Simulation summary

At the PET-MAD-S 1.6 (machine-learned potential) level, AlIn₃N₄ in Pm3̄m (remark: doubtful: the cell and its end members may not have kept one structure) shows an energy of mixing from AlN and InN in the Fm-3m structure of 194.4 meV/atom.
According to DFT-PBE, Al₃InN₄ in Pm3̄m (remark: doubtful: it includes the strain energy of another functional's geometry) has an energy of mixing from AlN and InN in the Fm-3m structure of 261.0 meV/atom.